Calculated properties

With r2SCAN+rVV10, we obtain for tricarbonyl(1,3-cyclohexadiene)ruthenium adsorbed on a full inhibitor layer of bis(dimethylamino)dimethylsilane (bound by SiMe2(NMe2)2 + H* → SiC4H12N* + C2H7N; 2.1 per nm²), less one molecule per cell, on amorphous SiO2 with 4.1 OH per nm² (1.45 nm² cell) (remark: not checked against measurements; one patch of a glass that a learned potential made; the reference layer relaxed to a lower form; the slab has a lower form) an E_ads of the molecule (negative = bound) of -0.71 eV.